DFT results

RuRhNiAl3 in P4mm, Ga substituting for Al (next to 6 Al, 4 Ni and 4 Ru), 1 in 12; DFT (r2SCAN); ΔE_sub: 0.71 eV
ZnTe in P6422, Be substituting for Zn, 1 in 12; r²SCAN+rVV10; ΔE_sub: 0.45 eV
BeCd3O4 in Pmn21, #31, substitutional Bi impurity at the Cd site (Bi_Cd) (site 2 of 2), substituted fraction x = 1/12; DFT (PBEsol); ΔE_sub: 0.56 eV
SiGe in P3m1, #156, substitutional As impurity at the Ge site (As_Ge) (site 1 of 3), substituted fraction x = 1/12; DFT (r2SCAN); ΔE_sub: 0.57 eV
Au8Al3 in R-3c, #167, substitutional Ge impurity at the Al site (Ge_Al) (site 3 of 3), substituted fraction x = 1/12; SevenNet-l3i5 (machine-learned potential); ΔE_sub: 1.14 eV
Ba2SrAu in P4/mmm, #123, substitutional Ca impurity at the Ba site (Ca_Ba), substituted fraction x = 1/16; DFT (r2SCAN); ΔE_sub: 0.14 eV
kesterite Cu2ZnGeS4 in I-4, Rh substituting for Cu (site 1 of 2), 1 in 10; DFT (r2SCAN); ΔE_sub: 1.67 eV
BaAg2SnS3Se in P1, P substituting for Se, 1 in 4; DFT (r2SCAN); ΔE_sub: 1.66 eV
Ti3Sn in Pm-3m, #221, substitutional Ta impurity at the Sn site (Ta_Sn), substituted fraction x = 1/8; BLYP (remark: doubtful: it includes the strain energy of another functional's geometry); ΔE_sub: 0.39 eV
V2AlC MAX phase in P63/mmc, Se substituting for C, 1 in 8; DFT (PBEsol); ΔE_sub: 3.90 eV
T′-lanthanum cuprate in I4/mmm, #139, substitutional Br impurity at the O site (Br_O) (6-fold site), substituted fraction x = 1/20; r²SCAN+D3(BJ)-ATM; ΔE_sub: 2.26 eV
Ba2CuO3 in Immm, Sb substituting for Cu, 1 in 5; PET-OMAD-S (machine-learned potential); ΔE_sub: -0.65 eV